Hf/Si(111) interface
functional: r2SCAN with HSE06 band edges
electron barrier: 0.310 eV
hole barrier: 0.809 eV
measured: Hf on Si: Schottky barrier for electrons 0.58 eV (300 K, n-type), Schottky barrier for holes 0.6 eV (p-type)

tetragonal Zr₉S₂(110)/hexagonal WC(101̄0) interface
functional: r2SCAN+rVV10
work of separation: 4.56 J/m²
shortest distance across: 2.23 Å
contact potential: -1.95 eV